{"formula": "fluorinated monoclinic HfO2(-111) with a surface F density of 18.3 × 10¹⁴ cm⁻²", "case": "O atom (bonded to H and C; donating an H bond to F) of intact adsorbed CF3COOH, at a coverage of 0.76/nm²", "xc": "r2SCAN ΔSCF on r2SCAN+rVV10 geometries", "remark": "its lab check passed, but had no case like this; the surface is metastable, as it has a lower form; a bond of the surface opens", "BE(O 1s) relative to E_vac of the surface prior to adsorption (single-line experimental calibration) [eV]": 541.04, "O 1s binding energy shift relative to the substrate peak [eV]": 3.21, "initial-state component of the O 1s binding energy shift with respect to the substrate line [eV]": 1.50, "final-state contribution to the O 1s core-level shift relative to the substrate peak [eV]": 1.71}
{"formula": "α-cristobalite SiO2 (101) with silanol number α_OH = 4.9 nm⁻² (single silanols)", "case": "surface O atom (bonded to Si, and to V of the adsorbate; 0.3 Å below the adsorbate-free surface's top heavy atom) beside the adsorbed product of the step O-V(NMe2)3* + H2O → O-V(NMe2)2(OH)* + HNMe2 (earlier: V(NMe2)4 binds at O-H and loses NMe2 as HNMe2), at a coverage of 0.61/nm²", "xc": "HSE06 ΔSCF on r2SCAN+rVV10 geometries", "remark": "its lab check passed, but had no case like this; the product may have lower forms", "BE(O 1s) relative to E_vac of the surface prior to adsorption (single-line experimental calibration) [eV]": 536.66, "O 1s binding energy shift relative to the substrate peak [eV]": -1.29}